crystal	space group	case	method	remark	result
KTl2Br3	Immm	(010) surface, 13.1 Å film	HSE06 hybrid DFT	-	computed smallest direct gap 3.953 eV
Ti3Nb3GeSi2	P-62m	-	LDA+SOC	-	computed band gap 0.00 eV
Rb2Mn3S4	C2/m	neutral Mn interstitial, 36-atom cell	r2SCANh	not the ground state	net spin moment of the cell 63 μB; largest spin moment on one atom 4.413 μB
GaAlPSb	No. 8	-	r2SCAN+SOC	-	hole mass (harmonic mean over directions) 0.259 m_e
In7GaP2As6	Pmm2	neutral Ga-on-As antisite (site 2 of 4), 32-atom cell	r2SCAN+rVV10	doubtful: the moment doesn't fit the electron count, so bands are partly filled on this k-mesh	net spin moment of the cell 0.602 μB; largest spin moment on one atom 0.106 μB
NbVNi	No. 38	vanadium-site zirconium (site 1 of 3), 1 of 12 replaced	HSE06 hybrid DFT	-	density of states within about 0.4 eV of the Fermi level 0.736 states/eV per atom
NbFe₄B₂	-	film, in (100) orientation,, around 8 Å in thickness, indices relative to the ordered structure's axes, outermost Fe exchanged for Co	DFT (PBEsol)	-	work function 4.78 eV
HgGaTeI	-	gallium-site cadmium in a sheet, 1 of 9 replaced	DFT (PBEsol)	doubtful	work function 5.17 eV